[MS0] orthorhombic Y3RuO7 (C222_1) (remark: not the ground state): largest spin moment on one atom = 2.085 μB
[DFT-r2SCAN] NbS2, sulfur-site phosphorus (P_S) in a sheet, on 1 of 24 sublattice sites (remark: doubtful): work function = 5.5 eV
[DFT-PBEsol] LaAuOS (Cmme), neutral Au interstitial, 32-atom cell, from the pure elements: formation energy = 3.1 eV
[DFT-PBEsol] orthorhombic SrGa2Al (Pnma), aluminum-site tin (Sn_Al), on 1 of 8 sublattice sites: substitution energy = -0.1 eV
[DFT-PBEsol] trigonal Y3As2Bi (P-3m1): density of states within about 0.2 eV of the Fermi level = 0.240 states/eV per atom, shear modulus (Hill average) = 42.36 GPa, Young's modulus (Hill average) = 106.9 GPa, elastic constant C11 = 124.5 GPa, elastic constant C12 = 39.26 GPa, elastic constant C13 = 57.44 GPa
[LAK] hexagonal Nb2CN (P-6m2), neutral nitrogen antisite on the carbon site (N_C), supercell of 32 atoms: density of states within about 0.4 eV of the Fermi level = 0.360 states/eV per atom
[DFT-HSE06] Nb6AlGa (Pm-3): volume = 17 Å³ per atom
[BEEF-vdW] CdHgZnS3 (P21): hole mass (harmonic mean over directions) = 0.296 m_e
[DFT-PBEsol] Hf2PtSe4Te2, neutral tellurium vacancy (V_Te) (next to 3 Hf) in a sheet, supercell of 27 atoms (remark: doubtful): electron affinity = 4.6 eV
[AM05] Ta2NiAl3 (R-3m): density of states within about 0.4 eV of the Fermi level = 0.567 states/eV per atom
[DFT-r2SCAN] ferroelectric LiTaO3 (R3c), Ga substituting for Li, 1 in 8: lattice constant a = 5.151 Å, lattice constant c = 13.88 Å, mean distance from the doped site to its 6 nearest neighbours = 2.030 Å, change in volume per atom = 1.178 %
[r2SCAN+SOC] tetragonal Mg2Y3 (P4/mmm), neutral magnesium vacancy (V_Mg) (site 1 of 2), supercell of 40 atoms: density of states within about 0.4 eV of the Fermi level = 1.178 states/eV per atom
[HSE06+D3] In2TeS (R3m), sheet, 3 layers: computed smallest direct gap = 0.940 eV
[DFT-PBEsol] monoclinic K3AgAu2As2 (C2/m): mean electron effective mass = 0.21 electron masses
[DFT-HSE06] hexagonal Mn3Ge (P6_3/mmc), germanium-site beryllium (Be_Ge), on 1 of 6 sublattice sites: density of states within about 0.4 eV of the Fermi level = 0.510 states/eV per atom, spin polarisation near the Fermi level = -50.93 %, net spin moment of the cell = 69.64 μB, largest spin moment on one atom = 3.977 μB
[DFT-r2SCAN] tetragonal UFe2Si2(100) (I4/mmm), 7.8 Å thick (remark: doubtful): computed band gap = 0.0 eV [expt.: bulk UFe2Si2 (ThCr2Si2 type, I4/mmm): band gap = 0 eV (a metal, no gap)]